First-principles data

ordered In0.5Ga0.5ScO3 (R3)
functional: DFT-LDA
remark: doubtful: it includes the strain energy of another functional's geometry
ΔH_mix relative to InGa3O6 (R3) and InSc3O6 (R3): 21.81 meV per atom